Relaxed structures from a DFT study of these cases:
- P on Si's site with added H near the interface of HfO2/SiO2 on Si0.75Ge0.25(001) strained to Si
- P on Si's site near the interface of HfO2/SiO2 on Si0.75Ge0.25(001) strained to Si

They can include metastable forms and reference structures, such as a clean host or a free molecule. Learned potentials proposed many of the starting structures, and made any amorphous part.

A periodic cell (Ge22H5Hf33O130PSi99, charge +1, net moment 1 μB), relaxed in r2SCAN:
290
Lattice="10.8885 0 0 0 10.8885 0 1.0626 -0.3853 38.1647" pbc="T T T"
O 2.853 2.768 0.104
Si 4.059 3.866 0.211
O 8.325 8.137 0.152
Si 9.488 9.274 0.188
Si 1.601 1.753 0.318
Si 2.011 7.057 0.277
Si 4.087 9.394 0.267
Si 7.218 6.979 0.391
Si 7.514 1.804 0.47
Si 9.159 3.574 0.471
Ge 2.841 0.058 1.542
Si 0.261 8.143 1.496
Si 8.527 0.057 1.632
Si 5.693 2.78 1.605
Si 3.081 5.509 1.637
Ge 5.602 8.185 1.631
Ge 8.32 5.386 1.733
Ge 0.075 2.759 1.769
Si 4.309 1.379 2.926
Si 9.825 6.791 2.947
Ge 1.57 4.214 2.987
Si 1.532 9.525 2.965
Ge 7.033 9.618 2.96
Si 6.929 4.094 3.131
Si 4.346 6.811 3.103
Si 9.775 1.297 3.172
Si 5.626 0.045 4.378
Ge 2.947 2.738 4.362
Si 8.357 2.717 4.431
Si 0.21 5.507 4.439
Si 2.924 8.204 4.371
Ge 8.417 8.16 4.35
Si 0.271 -0.041 4.468
Si 5.663 5.478 4.51
Si 1.58 6.853 5.749
Si 1.6 1.369 5.801
Si 6.989 1.369 5.752
Si 4.276 4.109 5.778
Si 9.746 4.096 5.781
Si 7.053 6.832 5.821
Si 9.756 9.521 5.767
Si 4.297 9.551 5.767
Ge 8.37 0.002 7.142
Si 2.977 0.044 7.171
Si 0.224 2.733 7.165
Ge 5.625 2.72 7.153
Ge 2.922 5.481 7.166
Si 8.42 5.473 7.177
Si 5.67 8.198 7.171
Ge 11.082 8.15 7.175
Si 9.75 1.368 8.526
Si 1.562 4.103 8.548
Ge 7.012 4.12 8.545
Si 4.33 6.82 8.545
Ge 1.58 9.569 8.543
Si 4.304 1.373 8.588
Si 9.735 6.802 8.597
Si 7.021 9.539 8.564
Si 5.702 0.033 9.941
Si 11.047 0.001 9.928
Si 2.962 2.792 9.913
Si 11.115 5.449 9.946
Si 8.375 8.187 9.949
Ge 8.37 2.69 9.963
Si 5.644 5.468 9.959
Ge 2.969 8.175 9.964
Si 1.569 1.392 11.143
Si 9.727 4.109 11.27
Si 1.568 6.806 11.334
Si 7.001 6.833 11.288
Si 4.383 9.56 11.285
Si 7.011 1.337 11.415
Si 4.322 4.108 11.37
Si 9.703 9.541 11.368
Ge 2.977 0.104 12.53
Ge 11.071 2.661 12.562
Si 2.982 5.529 12.713
Ge 8.382 5.486 12.68
Si 11.1 8.172 12.704
Si 8.334 -0.044 12.825
Si 5.679 2.736 12.79
Ge 5.699 8.203 12.752
Ge 1.573 4.074 13.903
Si 1.668 9.576 13.883
Si 4.303 1.328 14.1
Si 9.768 1.32 14.063
Si 7.039 4.14 14.136
Si 9.742 6.842 14.102
Si 4.263 6.916 14.168
Ge 7.029 9.49 14.38
H 4.593 4.463 15.173
Si 0.546 0.168 15.296
Si 2.647 2.498 15.256
Si 8.724 2.97 15.347
Si 10.932 5.212 15.262
P 5.602 5.501 15.367
Si 3.262 8.755 15.399
Si 5.06 10.411 15.433
Si 8.132 7.691 15.632
O 1.57 1.364 15.734
O 6.953 6.589 15.725
O 9.843 4.087 15.817
H 0.818 5.825 16.36
O 3.053 3.279 16.61
O 8.171 2.183 16.663
O 11.156 10.239 16.687
H 5.313 -0.044 16.836
O 2.434 8.637 16.837
O 5.184 5.597 16.933
O 8.772 7.953 17.125
Si 1.223 9.359 17.686
O 6.464 3.588 17.953
Si 7.831 2.728 18.158
Si 2.594 3.378 18.159
O 10.03 5.881 18.16
O 1.064 3.96 18.251
Si 5.33 4.696 18.276
O 11.133 8.255 18.343
Si 9.722 7.458 18.361
O 9.208 3.456 18.654
O 2.698 1.907 18.794
O 3.836 4.254 18.768
Si 10.493 4.468 18.828
O 1.911 10.273 18.827
O 7.373 1.54 19.128
O 5.975 5.564 19.47
Si 2.045 0.751 19.705
O 8.959 7.704 19.793
O 11.438 1.286 20.059
O 6.641 10.082 20.136
Si 7.496 0.564 20.407
O 10.715 4.72 20.393
O 9.098 0.288 20.556
O 2.901 0.532 21.048
Si 6.384 5.179 20.992
Si 10.359 1.036 21.214
O 7.824 4.516 21.255
Si 9.181 7.981 21.384
Hf 5.988 8.803 21.474
O 5.272 4.145 21.598
O 6.376 6.657 21.681
O 10.366 8.94 21.701
O 7.056 1.214 21.809
O 3.243 5.744 21.82
Hf 9.706 4.458 22.009
O 4.14 8.22 22.039
O 10.011 2.416 22.066
O 9.309 6.578 22.247
O 7.848 8.576 22.214
O 2.844 3.124 22.323
O 1.54 7.685 22.299
Si 3.876 4.352 22.355
O 10.989 0.263 22.494
Si 3.003 7.173 22.525
O 5.373 10.274 22.735
Hf 3.137 1.017 22.957
O 11.285 4.812 23.309
Hf 0.673 9.218 23.268
O 2.56 9.939 23.45
Hf 7.57 6.636 23.503
Hf 6.564 0.842 23.7
O 4.891 1.953 23.748
O 1.568 1.797 23.881
O 3.825 4.588 24.01
O 6.459 5.003 23.976
Hf 10.415 1.522 24.121
O 8.849 4.857 24.114
O 8.391 1.973 24.167
O 3.334 7.195 24.201
O 5.867 7.61 24.206
Hf 1.831 3.813 24.332
Hf 4.422 9.182 24.284
O 11.451 7.815 24.808
Hf 10.419 6.022 24.898
O 10.621 10.584 24.892
O 8.722 7.447 24.953
O 6.205 10.137 25.049
Hf 5.026 5.913 25.141
O 3.699 0.326 25.206
Hf 7.489 3.598 25.171
O 10.986 3.062 25.414
O 1.368 5.467 25.63
O 6.567 1.659 25.709
Hf 4.53 2.189 25.881
O 2.701 2.995 26.055
O 5.574 4.001 26.086
Hf 2.142 7.305 26.163
O 3.702 8.761 26.185
O 6.69 6.256 26.48
O 3.747 6.014 26.666
O 8.587 9.757 26.683
O 9.777 5.981 26.772
Hf 6.801 -0.262 26.916
Hf 8.284 7.575 26.946
Hf 10.507 10.406 26.943
O 1.44 0.762 27.006
O 1.264 9.104 27.022
O 7.982 3.742 27.064
Hf 3.004 10.461 27.056
O 9.91 1.439 27.185
Hf 0.924 2.702 27.311
O 4.676 0.871 27.507
O 6.482 8.795 27.713
Hf 6.496 4.901 28.049
O 1.927 6.888 28.226
O 9.958 7.931 28.182
O 7.252 1.115 28.349
O 10.376 3.897 28.361
Hf 8.862 2.478 28.53
O 2.228 3.775 28.475
O 4.891 3.647 28.607
Hf 3.362 5.459 28.645
O 8.008 6.156 28.709
Hf 9.941 5.839 28.906
O 5.209 6.37 29.005
O 2.756 9.703 29.016
O 10.607 10.32 29.03
Hf 0.821 8.497 29.129
Hf 5.584 1.863 29.355
O 0.913 1.852 29.506
Hf 5.755 8.308 29.543
O 7.285 3.452 29.559
O 5.393 10.459 29.811
O 3.718 1.487 30.057
O 11.054 6.923 30.274
O 9.262 1.863 30.43
Hf 2.347 2.952 30.352
O 2.893 5.098 30.536
O 7.372 8.19 30.524
Hf 10.887 0.475 30.737
Hf 3.59 10.34 30.668
O 9.524 4.648 30.896
O 4.389 8.448 31.044
O 0.915 9.346 31.04
O 5.843 2.481 31.394
Hf 7.917 3.224 31.544
O 1.937 0.841 31.761
O 1.046 3.672 31.808
Si 10.567 4.487 32.109
Si 7.699 8.392 32.092
O 3.493 3.365 32.226
O 7.065 4.91 32.229
Hf 11.152 7.851 32.284
O 9.872 0.075 32.433
O 2.38 7.196 32.418
O 9.16 7.833 32.368
O 7.447 9.94 32.467
Hf 2.501 5.168 32.605
Si 4.823 2.584 32.664
O 7.799 1.695 32.797
O 11.221 5.797 32.779
O 6.488 7.576 32.909
O 3.207 9.822 32.858
Si 8.398 0.231 33.072
Si 2.741 0.459 33.144
O 4.252 1.107 33.057
O 4.713 5.926 33.096
Hf 4.045 7.935 33.105
O 9.751 3.568 33.214
Si 6.363 5.923 33.237
O 5.434 3.307 33.999
O 11.199 8.701 34.086
O 1.92 0.765 34.468
O 2.424 5.169 34.576
O 8.256 0.044 34.7
O 7.176 5.825 34.655
Si 9.971 3.418 34.867
O 3.409 7.588 34.975
O 11.498 2.872 35.22
O 8.786 2.489 35.427
O 9.631 4.895 35.422
O 9.256 7.454 35.406
O 3.482 2.531 35.497
Si 5.108 2.784 35.518
Si 10.758 8.118 35.51
Si 1.949 1.952 35.576
Si 8.483 6.044 35.6
Si 2.432 6.425 35.585
Si 7.799 1.222 35.7
O 6.187 1.553 35.672
O 11.818 6.96 35.898
O 5.444 3.78 36.778
O 10.813 9.199 36.764
O 1.853 1.266 37.049
O 2.849 5.849 37.062
O 7.873 5.971 37.113
O 8.117 0.752 37.212
H 5.802 9.583 37.228
H 10.739 3.644 37.334
O 4.037 7.906 37.973

A periodic cell (Ge22H5Hf33O130PSi99), relaxed in r2SCAN:
290
Lattice="10.8885 0 0 0 10.8885 0 1.0626 -0.3853 38.1647" pbc="T T T"
O 2.838 2.66 0.084
O 8.305 8.034 0.145
Si 4.035 3.765 0.242
Si 9.462 9.177 0.225
Si 1.579 1.653 0.319
Si 1.982 6.956 0.296
Si 4.064 9.281 0.296
Si 7.189 6.886 0.411
Si 7.482 1.699 0.486
Si 9.125 3.458 0.493
Si 0.227 8.025 1.507
Ge 2.802 10.835 1.536
Si 5.657 2.658 1.615
Si 3.041 5.395 1.647
Si 8.481 10.831 1.645
Ge 8.279 5.274 1.729
Ge 5.57 8.065 1.651
Ge 10.935 2.632 1.769
Si 4.273 1.251 2.936
Ge 1.537 4.084 3
Si 9.79 6.662 2.957
Si 1.505 9.402 2.973
Ge 7.002 9.493 2.986
Si 6.902 3.967 3.136
Si 4.315 6.679 3.122
Si 9.745 1.17 3.182
Ge 8.381 8.017 4.347
Ge 2.906 2.599 4.356
Si 8.322 2.583 4.434
Si 0.174 5.371 4.432
Si 2.886 8.068 4.375
Si 5.582 10.8 4.379
Si 5.631 5.332 4.519
Si 0.232 10.706 4.473
Si 1.569 1.223 5.805
Si 6.949 1.23 5.757
Si 4.237 3.956 5.782
Si 9.714 3.957 5.783
Si 1.538 6.709 5.754
Si 7.025 6.684 5.83
Si 4.262 9.407 5.773
Si 9.719 9.366 5.772
Ge 2.886 5.334 7.149
Ge 8.317 10.723 7.121
Ge 5.572 2.562 7.154
Si 11.073 2.582 7.154
Si 8.392 5.323 7.184
Si 5.63 8.043 7.165
Ge 11.037 7.989 7.176
Si 2.933 10.771 7.174
Si 9.71 1.189 8.489
Si 1.536 3.948 8.531
Ge 6.959 3.974 8.534
Si 4.283 6.672 8.541
Si 4.269 1.188 8.601
Si 9.704 6.645 8.627
Ge 1.543 9.392 8.552
Si 6.981 9.367 8.568
Ge 8.301 2.488 9.885
Si 2.915 2.616 9.889
Si 5.6 5.336 9.942
Si 11.116 5.291 9.946
Si 10.988 10.708 9.895
Ge 2.939 8.008 9.982
Si 8.316 8.021 9.973
Si 5.647 10.704 9.962
Si 1.522 1.19 11.101
Si 9.677 3.901 11.148
Si 4.303 3.933 11.316
Si 6.923 6.686 11.336
Si 6.982 1.128 11.385
Si 1.575 6.638 11.387
Si 4.34 9.357 11.369
Si 9.658 9.378 11.379
Ge 10.931 2.41 12.436
Ge 2.908 -0.064 12.532
Ge 8.34 5.239 12.539
Si 5.658 2.55 12.696
Si 2.914 5.207 12.721
Si 11.066 8.022 12.707
Ge 5.65 8.022 12.902
Si 8.287 10.675 12.859
Ge 1.432 3.773 13.741
Si 9.74 6.516 13.937
Si 1.567 9.472 13.932
Si 4.232 1.252 14.03
Si 7.053 3.887 14.021
Si 9.702 1.179 14.051
O 3.635 5.732 14.136
Ge 6.896 9.464 14.465
Si 4.409 7.04 14.746
H 6.197 4.792 14.83
Si 10.948 4.996 15.131
O 8.719 7.024 15.117
Si 2.582 2.389 15.175
Si 0.477 0.117 15.286
Si 8.706 2.836 15.325
Si 3.139 8.841 15.535
Si 4.949 10.459 15.463
O 1.567 1.246 15.765
O 9.825 3.96 15.784
Si 7.689 7.806 16.075
H 0.835 5.669 16.194
O 3 3.307 16.444
P 5.678 6.852 16.649
O 8.183 2.154 16.721
O 10.999 10.281 16.71
H 5.271 0.085 16.826
O 2.324 8.775 16.989
O 8.551 8.127 17.431
O 6.627 3.907 17.766
Si 1.116 9.553 17.771
Si 2.693 3.614 17.996
Si 7.887 2.922 18.12
Si 5.53 5.07 18.073
O 1.167 4.205 18.206
O 10.088 6.082 18.161
O 3.978 4.593 18.342
Si 9.673 7.615 18.495
O 11.027 8.506 18.532
O 9.295 3.623 18.584
O 2.821 2.231 18.828
Si 10.57 4.649 18.782
O 1.826 10.598 18.789
O 7.334 1.877 19.221
O 6.069 5.705 19.463
Si 2.097 1.053 19.671
O 8.934 7.729 19.953
O 0.63 1.631 20.09
O 6.734 10.28 20.15
Si 7.551 0.793 20.408
O 10.747 4.857 20.368
O 9.17 0.549 20.477
O 2.961 0.729 20.995
Si 6.422 5.316 20.988
Si 10.424 1.255 21.194
O 7.865 4.672 21.287
Hf 6.04 8.955 21.439
Si 9.186 8.103 21.501
O 5.289 4.289 21.571
O 6.405 6.787 21.699
O 3.258 5.883 21.803
O 10.339 9.111 21.764
O 7.138 1.357 21.856
Hf 9.757 4.617 21.997
O 10.034 2.582 22.11
O 4.2 8.345 22.051
O 2.868 3.263 22.309
Si 3.896 4.493 22.339
O 1.581 7.857 22.252
O 7.84 8.7 22.294
O 11.055 0.429 22.445
O 9.37 6.72 22.38
Si 3.032 7.315 22.509
O 5.421 10.39 22.724
Hf 3.17 1.157 22.918
O 11.32 4.942 23.312
Hf 0.717 9.368 23.264
O 2.611 10.087 23.417
Hf 7.559 6.729 23.542
Hf 6.598 0.945 23.718
O 4.913 2.052 23.756
O 1.613 1.92 23.878
O 3.841 4.719 23.995
O 6.468 5.085 23.984
Hf 10.448 1.646 24.109
O 8.867 4.946 24.142
O 8.424 2.061 24.205
O 3.336 7.32 24.186
Hf 1.862 3.931 24.336
O 5.874 7.693 24.261
Hf 4.451 9.293 24.278
O 11.478 7.936 24.782
O 10.659 -0.193 24.866
Hf 10.425 6.147 24.885
O 8.723 7.544 24.986
O 6.239 10.221 25.045
O 3.737 0.408 25.233
Hf 7.513 3.691 25.183
Hf 5.039 5.999 25.161
O 11.016 3.161 25.411
O 1.375 5.578 25.627
O 6.582 1.743 25.723
Hf 4.548 2.263 25.901
O 2.729 3.1 26.051
O 5.587 4.084 26.093
Hf 2.156 7.404 26.154
O 3.721 8.85 26.181
O 6.713 6.317 26.494
O 3.749 6.101 26.664
O 8.619 9.836 26.692
O 9.805 6.07 26.773
Hf 6.829 -0.193 26.919
Hf 10.536 10.497 26.927
O 1.472 0.845 26.995
Hf 8.298 7.645 26.972
O 1.276 9.181 27.026
O 8 3.81 27.079
Hf 3.03 10.536 27.075
O 9.937 1.524 27.178
Hf 0.941 2.781 27.304
O 4.703 0.936 27.525
O 6.505 8.865 27.718
Hf 6.508 4.956 28.059
O 1.944 6.97 28.226
O 9.956 7.991 28.22
O 7.28 1.173 28.354
O 10.395 3.963 28.361
Hf 8.884 2.542 28.54
O 2.243 3.843 28.469
O 4.907 3.694 28.603
Hf 3.362 5.532 28.643
O 8.021 6.204 28.721
Hf 9.954 5.897 28.916
O 5.214 6.427 28.998
O 2.769 9.769 29.032
O 10.63 10.39 29.011
Hf 0.823 8.556 29.138
Hf 5.605 1.918 29.362
O 0.926 1.913 29.498
Hf 5.76 8.362 29.546
O 7.297 3.499 29.569
O 5.417 10.512 29.819
O 3.733 1.538 30.051
Hf 2.365 3.004 30.342
O 11.079 6.961 30.277
O 9.281 1.913 30.431
O 2.91 5.147 30.53
O 7.369 8.199 30.525
Hf 10.901 0.525 30.733
Hf 3.618 10.394 30.682
O 9.53 4.687 30.903
O 0.891 9.388 31.045
O 4.403 8.495 31.051
O 5.851 2.521 31.401
Hf 7.927 3.26 31.557
O 1.943 0.871 31.747
O 1.055 3.712 31.797
Si 10.572 4.516 32.116
Si 7.698 8.412 32.092
O 3.501 3.401 32.216
O 7.062 4.943 32.225
Hf 11.151 7.886 32.299
O 9.876 0.105 32.417
O 2.38 7.233 32.418
O 9.16 7.855 32.361
O 7.451 9.966 32.435
Hf 2.506 5.202 32.601
Si 4.823 2.614 32.668
O 7.802 1.715 32.784
O 11.224 5.828 32.784
O 6.493 7.604 32.922
O 3.199 9.846 32.858
O 4.247 1.127 33.025
Si 8.402 0.25 33.056
Si 2.734 0.484 33.137
O 4.711 5.956 33.083
Hf 4.038 7.963 33.125
O 9.758 3.58 33.21
Si 6.359 5.949 33.239
O 5.422 3.315 34.015
O 11.175 8.706 34.108
O 1.899 0.771 34.449
O 2.435 5.16 34.559
O 8.257 0.036 34.675
O 7.161 5.826 34.655
Si 9.967 3.407 34.873
O 3.403 7.574 34.981
O 11.495 2.867 35.218
O 8.781 2.468 35.411
O 9.616 4.88 35.422
O 9.239 7.431 35.407
O 3.473 2.507 35.487
Si 5.1 2.76 35.531
Si 10.741 8.094 35.529
O 6.183 1.527 35.642
Si 1.938 1.936 35.585
Si 8.465 6.024 35.615
Si 2.427 6.4 35.593
Si 7.795 1.198 35.695
O 11.808 6.929 35.871
O 5.432 3.721 36.809
O 10.796 9.141 36.801
O 1.837 1.214 37.033
O 2.82 5.785 37.052
O 7.84 5.916 37.11
O 8.106 0.7 37.191
H 10.687 3.505 37.34
H 5.793 9.464 37.259
O 4.014 7.798 37.985

A periodic cell (Ge22H5Hf33O130PSi99, charge +2), relaxed in r2SCAN:
290
Lattice="10.8885 0 0 0 10.8885 0 1.0626 -0.3853 38.1647" pbc="T T T"
O 2.905 2.698 0.114
Si 4.096 3.812 0.194
O 8.388 8.068 0.175
Si 9.531 9.223 0.179
Si 4.15 9.328 0.247
Si 1.639 1.698 0.292
Si 2.057 6.997 0.251
Si 7.554 1.746 0.441
Si 9.21 3.51 0.449
Si 7.265 6.923 0.379
Ge 2.89 -0.011 1.526
Si 0.315 8.085 1.486
Si 8.565 0 1.624
Si 5.741 2.72 1.592
Si 3.119 5.444 1.629
Ge 5.656 8.126 1.639
Ge 8.371 5.315 1.723
Ge 0.117 2.694 1.772
Si 4.366 1.305 2.899
Si 9.884 6.717 2.92
Ge 1.626 4.137 2.973
Si 1.593 9.45 2.953
Ge 7.094 9.548 2.952
Si 6.984 4.018 3.116
Si 4.404 6.728 3.087
Si 9.825 1.22 3.163
Ge 8.482 8.083 4.349
Si 5.679 -0.031 4.372
Si 8.407 2.641 4.423
Ge 3.006 2.655 4.359
Si 0.258 5.425 4.432
Si 2.982 8.113 4.358
Si 5.726 5.395 4.504
Si 0.328 10.766 4.458
Si 7.05 1.286 5.738
Si 1.642 6.758 5.734
Si 4.368 9.445 5.74
Si 1.665 1.275 5.788
Si 4.341 4.023 5.765
Si 9.805 4.005 5.765
Si 7.13 6.737 5.809
Si 9.828 9.432 5.763
Si 0.28 2.638 7.148
Si 3.041 10.808 7.142
Ge 8.431 10.802 7.135
Ge 5.684 2.63 7.152
Ge 2.979 5.381 7.166
Si 8.509 5.389 7.18
Ge 0.266 8.054 7.181
Si 5.741 8.094 7.158
Si 4.379 1.22 8.543
Si 9.825 1.268 8.514
Si 1.62 3.987 8.534
Ge 7.08 4.044 8.515
Si 4.385 6.729 8.532
Si 7.11 9.418 8.539
Ge 1.662 9.46 8.546
Si 9.846 6.695 8.622
Si 2.985 2.592 9.841
Ge 8.442 2.616 9.927
Si 5.713 5.387 9.939
Si 8.466 8.085 9.949
Si 5.766 10.766 9.912
Si 11.119 10.775 9.928
Si 0.364 5.35 9.998
Ge 3.065 8.095 9.998
Si 1.63 1.24 11.185
Si 4.385 3.879 11.197
Si 7.122 1.178 11.312
Si 9.794 4.024 11.252
Si 7.007 6.83 11.266
Si 4.513 9.419 11.338
Si 1.74 6.707 11.434
Si 9.836 9.404 11.385
Ge 3.044 -0.061 12.587
Si 5.727 2.528 12.61
Ge 11.085 2.535 12.564
Ge 8.406 5.449 12.588
Si 3.14 5.196 12.672
Si 8.447 -0.125 12.765
Si 11.208 8.045 12.812
Ge 5.626 7.959 12.898
Ge 1.535 3.988 13.884
Si 6.942 4.08 13.86
Si 1.854 9.372 14.042
Si 9.781 1.234 14.101
Si 4.333 1.304 14.074
Si 9.652 6.787 14.129
P 4.908 5.313 14.25
Ge 7.045 9.508 14.233
H 4.409 4.198 14.987
Si 10.864 5.149 15.236
Si 0.623 0.056 15.343
Si 2.644 2.461 15.27
Si 8.589 2.941 15.312
Si 5.207 10.506 15.46
O 1.636 1.273 15.739
O 9.747 4.029 15.736
Si 8.097 7.878 15.666
Si 3.534 8.742 15.717
Si 5.066 6.828 15.916
O 6.689 7.083 15.991
H 0.771 5.714 16.341
O 7.949 2.267 16.638
O 2.997 3.298 16.609
H 5.627 0.134 16.793
O 11.197 10.212 16.764
O 8.838 8.079 17.107
O 2.575 8.785 17.069
O 4.724 5.957 17.233
O 6.305 3.838 17.816
Si 1.249 9.384 17.826
Si 7.622 2.899 18.116
O 9.963 5.921 18.092
Si 2.486 3.38 18.159
O 0.943 3.946 18.204
Si 5.133 4.85 18.348
Si 9.726 7.501 18.36
O 11.18 8.212 18.381
O 9.048 3.557 18.577
O 2.591 1.893 18.748
O 3.7 4.239 18.835
Si 10.381 4.502 18.784
O 1.79 10.298 19.025
O 7.132 1.77 19.147
O 5.86 5.616 19.552
Si 1.968 0.83 19.788
O 8.929 7.751 19.767
O 11.384 1.421 20.133
O 6.558 10.231 20.125
O 10.614 4.759 20.342
Si 7.372 0.744 20.39
O 8.99 0.509 20.464
O 2.869 0.662 21.1
Si 6.326 5.255 21.058
Si 10.247 1.16 21.228
O 7.776 4.608 21.283
Si 9.149 8.066 21.359
Hf 5.95 8.921 21.465
O 10.349 9.02 21.628
O 5.234 4.205 21.665
O 6.333 6.752 21.708
O 6.975 1.342 21.825
O 3.221 5.831 21.822
Hf 9.667 4.56 22.014
O 4.109 8.314 22.046
O 9.937 2.528 22.106
O 9.275 6.678 22.245
O 7.819 8.681 22.172
O 1.507 7.771 22.284
O 2.787 3.22 22.372
Si 3.829 4.44 22.392
O 10.81 0.33 22.505
Si 2.969 7.261 22.522
O 5.338 10.364 22.742
Hf 3.095 1.109 23.015
Hf 11.507 9.298 23.247
O 11.251 4.91 23.302
Hf 7.532 6.729 23.507
O 2.497 10.025 23.451
Hf 6.515 0.935 23.72
O 4.849 2.053 23.789
O 1.486 1.862 23.871
O 3.771 4.692 24.038
O 6.424 5.096 23.979
Hf 10.346 1.59 24.149
O 8.811 4.94 24.111
O 8.331 2.05 24.181
O 3.295 7.285 24.197
O 5.835 7.698 24.226
Hf 1.778 3.887 24.335
Hf 4.381 9.259 24.28
O 11.414 7.889 24.788
O 10.587 -0.245 24.898
Hf 10.381 6.1 24.899
O 8.69 7.527 24.96
Hf 4.995 5.999 25.15
O 6.161 10.215 25.052
O 3.655 0.404 25.206
Hf 7.448 3.683 25.174
O 10.938 3.15 25.419
O 1.329 5.544 25.631
O 6.527 1.731 25.736
Hf 4.501 2.266 25.922
O 2.657 3.054 26.046
O 5.538 4.081 26.084
Hf 2.104 7.378 26.149
O 3.67 8.831 26.181
O 6.666 6.308 26.487
O 3.709 6.09 26.665
O 8.55 9.812 26.69
O 9.74 6.039 26.773
Hf 6.758 -0.215 26.921
Hf 10.469 10.458 26.939
O 1.403 0.82 27.005
Hf 8.248 7.633 26.953
O 1.225 9.157 27.021
O 7.951 3.795 27.067
Hf 2.967 10.52 27.058
O 9.875 1.496 27.166
Hf 0.887 2.759 27.302
O 4.648 0.901 27.515
O 6.453 8.832 27.711
Hf 6.462 4.944 28.051
O 1.886 6.94 28.222
O 9.918 7.979 28.195
O 7.231 1.151 28.355
O 10.343 3.943 28.363
Hf 8.83 2.523 28.523
O 2.2 3.825 28.466
O 4.865 3.653 28.577
Hf 3.314 5.518 28.629
O 7.973 6.195 28.719
Hf 9.905 5.884 28.903
O 5.172 6.398 29.002
O 2.723 9.743 29.011
O 10.58 10.369 29.029
Hf 11.674 8.543 29.125
Hf 5.565 1.893 29.354
O 0.893 1.897 29.506
Hf 5.738 8.333 29.541
O 7.255 3.49 29.562
O 5.37 10.477 29.804
O 3.7 1.512 30.06
Hf 2.338 2.987 30.335
O 11.026 6.96 30.276
O 9.238 1.899 30.425
O 2.882 5.132 30.529
O 7.353 8.205 30.525
Hf 10.87 0.516 30.729
Hf 3.569 10.362 30.66
O 9.503 4.672 30.907
O 4.368 8.466 31.041
O 0.894 9.378 31.038
O 5.833 2.496 31.393
Hf 7.901 3.247 31.537
O 1.922 0.862 31.761
O 1.039 3.701 31.797
Si 10.556 4.507 32.108
Si 7.682 8.421 32.089
O 3.486 3.393 32.217
O 7.056 4.933 32.232
Hf 11.134 7.873 32.268
O 9.858 0.1 32.424
O 2.365 7.22 32.417
O 9.143 7.871 32.381
O 7.423 9.972 32.446
Hf 2.488 5.192 32.585
Si 4.808 2.603 32.656
O 7.789 1.725 32.811
O 11.206 5.819 32.779
O 6.477 7.604 32.918
O 3.198 9.841 32.856
Si 8.384 0.253 33.053
Si 2.729 0.476 33.135
O 4.235 1.132 33.064
O 4.705 5.948 33.094
Hf 4.033 7.956 33.094
O 9.761 3.572 33.219
Si 6.353 5.949 33.233
O 5.428 3.316 33.996
O 11.207 8.698 34.09
O 1.914 0.769 34.468
O 2.417 5.161 34.562
O 8.257 0.039 34.683
O 7.173 5.84 34.654
Si 9.979 3.414 34.862
O 3.407 7.589 34.979
O 11.505 2.874 35.235
O 8.805 2.479 35.445
O 9.633 4.887 35.429
O 9.264 7.448 35.422
O 3.489 2.529 35.515
Si 5.115 2.775 35.504
Si 10.771 8.102 35.502
Si 1.955 1.952 35.57
Si 8.487 6.037 35.587
Si 2.438 6.414 35.567
Si 7.808 1.212 35.683
O 6.197 1.55 35.67
O 11.827 6.947 35.915
O 5.46 3.761 36.776
O 10.829 9.18 36.768
O 1.869 1.248 37.045
O 2.866 5.811 37.04
O 7.883 5.946 37.108
O 8.127 0.713 37.194
H 5.87 9.513 37.21
H 10.809 3.599 37.329
O 4.109 7.829 37.975
